1. GaAl$_{2}$As$_{2}$P (11$\bar{2}$0) in No. 156, film thickness 4.0 Å: PET-MAD-S 1.6 (machine-learned potential) γ$_{surf}$ 0.67 J/m2
2. ZrHfC$_{2}$ (10$\bar{1}$0) in No. 166, film thickness 5.7 Å: GGA-PBEsol workfunction 3.97 eV